[r2SCAN+rVV10] IrAsS3 [P1]: atomic volume = 19.8 A^3/atom